DFT results

compound & symmetry & system & functional & remark & result \\
\hline
NiPO4 & No. 109 & - & DFT-PBEsol & - & volume 8.4 Å³/atom \\
tetragonal intermetallic TaRu$_3$Al$_2$ & P4/mmm & Ta-site Zr, 1 in 4 & MACE-MPA-0 (machine-learned potential) & - & substitution energy 0.24 eV \\
orthorhombic calcium difluoride (CaF$_2$) & Pnma & - & DFT-r2SCAN & - & hole mass (harmonic mean over directions) 2.263 m_e \\
tetragonal intermetallic Ti$_2$MoCu & P4/mmm & (110)-oriented surface, 8.9 Å film & PET-MAD-S 1.6 (machine-learned potential) & - & surface energy 2.35 J/m2 \\
monoclinic Zr$_4$Nb$_2$C$_3$N$_3$ & C2/m & Zr-site W, 1 in 12 & vdW-DF3-opt1 & doubtful: it includes the strain energy of another functional's geometry & substitution energy 3.11 eV \\
trigonal radium cadmium phosphide (RaCd$_2$P$_2$) & P$\bar{3}$m1 & (11$\bar{2}$0)-oriented surface, 6.6 Å film & DFT-HSE06 & - & ionization potential 4.03 eV \\
monoclinic magnesium zinc silver fluoride (Mg$_3$ZnAg$_2$F$_{10}$) & Cm & - & DFT (LDA) & - & formation energy -2.85 eV/atom \\
tetragonal hafnium titanium silicide (HfTiSi) & P4/nmm & (101)-oriented surface, 9.9 Å film & DFT-HSE06 & doubtful: it includes the strain energy of another functional's geometry & surface energy 2.72 J/m2 \\
orthorhombic calcium vanadium oxide (CaV$_2$O$_5$) & Pmmn & vanadium-site Al, 1 in 8 & DFT-HSE06 & - & calculated gap between filled and empty levels 2.414 eV; net spin moment of the cell 0.000 μB; largest spin moment on one atom 0.774 μB \\
rhombohedral francium chromium selenide (FrCrSe$_2$) & R3m & - & mBJ & - & calculated widest gap near the Fermi level 1.800 eV; calculated gap between filled and empty levels 1.800 eV \\
rocksalt chromium mononitride & Fm$\bar{3}$m & Cr-site In, 1 in 16 & DFT-HSE06 & not the ground state; doubtful & net spin moment of the cell 45 μB \\
W2SO5 & P4mm & - & revTPSS & doubtful & electron effective mass 0.27 m_e \\
Si7C & I-42m & (100) surface, 12.9 Å film & TASK & - & electron affinity 4.51 eV \\
monoclinic ZrTiGe$_2$O$_8$ & Cm & neutral Ge vacancy defect (6-fold site), 36-atom cell & DFT-PBEsol & - & mean outward shift of the defect site's first shell of neighbours 0.072 Å; largest shift of a host atom 0.562 Å \\
intermetallic CaNbRh$_2$ & - & slab model of the (110) surface, about 9 Å thick (on the ordered crystal's own axes), with Li for the outermost Ca & DFT-PBEsol & - & work function 4.11 eV \\
orthorhombic intermetallic BaZn$_2$ & Imma & (110)-oriented surface, 4.2 Å film & DFT-r2SCAN & doubtful: it includes the strain energy of another functional's geometry & surface energy 0.54 J/m2 \\
SrPdP & P63/mmc & (11-20) surface, 10.2 Å film & HSE03 & - & work function 3.66 eV \\
tetragonal intermetallic SrCu$_4$Ga$_4$ & I4/m & (100)-oriented surface, 8.3 Å film & BEEF-vdW & - & work function 4.25 eV \\
tetragonal intermetallic NbRuNiAl & I$\bar{4}$m2 & neutral Al-on-Ni antisite, 32-atom cell, from the pure elements & PET-OMat-S (machine-learned potential) & - & formation energy 0.17 eV \\
rhombohedral KNa$_2$AsI$_6$ & R3 & neutral K vacancy defect, 40-atom cell, from the pure elements & r2SCAN+D3(BJ) & - & formation energy 4.26 eV \\
cubic palladium copper arsenide (Pd$_2$CuAs) & Fm$\bar{3}$m & - & BEEF-vdW & - & density of states within about 0.4 eV of the Fermi level 0.433 states/eV per atom \\
trigonal SrCoSeO$_6$ & P312 & neutral H in an interstitial position, 27-atom cell & DFT-r2SCAN & - & density of states within about 0.4 eV of the Fermi level 0.212 states/eV per atom; spin polarisation near the Fermi level -42.86 %; net spin moment of the cell 2 μB; largest spin moment on one atom 0.723 μB \\
cubic intermetallic ZrTiFe$_4$Zn$_{40}$ & F$\bar{4}$3m & - & SCAN & doubtful: it includes the strain energy of another functional's geometry & energy of mixing from ZrFe2Zn20 and TiFe2Zn20 in the Fd-3m structure -0.009 meV/atom \\
tetragonal intermetallic NbV$_2$Mo & P4/mmm & neutral Mo vacancy defect, 32-atom cell & DFT-HSE06 & - & density of states within about 0.4 eV of the Fermi level 0.970 states/eV per atom \\